Simulation summary

RS-DDH gives monoclinic CdSbO2F (P21/m) (+0.5% biaxial strain in the (100) plane) a theoretical minimum vertical band gap of 3.963 eV. HSE06 gives cubic ScPdAuSn (F-43m) (on the lattice of ScPdCuSn) a theoretical E_gap of 0.00 eV. LDA+U predicts that beta-BaHfP2O8 has an average electron effective mass of 0.69 m₀. PBEsol predicts that Hf2CSe (R-3m) (remark: without LO-TO splitting) has a highest Γ-point phonon frequency of 585 cm^-1. r²SCAN gives hcp vanadium metal (P63/mmc) a D_calc of 6.184 g/cm^3, a mean NN distance of 2.602 Å, a unit-cell parameter a of 2.602 Å, a lattice parameter c of 4.666 Å and a shortest V–X distance (X any atom) of 2.602 Å. As measured, V (Im-3m) has a density of 6.1 g/cm³ (293 K). LDA gives HfRe3S6Te2 (P3m1) (remark: doubtful: it includes the strain energy of another functional's geometry) a formation energy of -0.53 eV per atom. PET-OMat-S+D3(BJ) (machine-learned potential) gives rhombohedral In3Ga2P3Sb2 (R3m) (+3% uniaxial strain along [1-100]) an E_strained − E_unstrained of 4.188 meV per atom and a σ_uniaxial (tensile > 0) of 1.676 GPa. r2SCAN+D3(BJ) gives monoclinic Ge3S5Se (Cm) (remark: doubtful) an average electron effective mass of 0.35 m₀. PBEsol gives tetragonal MgMo2Au3 (P4/mmm) a lowest zone-center optical phonon frequency (negative if imaginary) of 55.91 cm^-1. PBEsol predicts that orthorhombic Ca2IrO3 (Immm) has a density of states within about 0.2 eV of the Fermi energy of 0.350 states/eV per atom. r²SCAN gives Ta4N3 (I4/mmm) a lowest zone-center optical phonon frequency (negative if imaginary) of 82.69 cm^-1. HSE06 predicts that tetragonal Ca2La4In2SO (I4/mmm) has a cell volume per atom of 28.5 Å³/atom.